{"compound": "Cs₃KNa₂Y₂(O₂)F₁₀", "space_group": "C2/c", "method": "r2SCAN+rVV10", "calculated band-gap energy [eV]": 3.90}
{"compound": "PtSnSe", "space_group": "Pca21", "method": "HSE06 with spin-orbit coupling", "calculated band-gap energy [eV]": 0.71}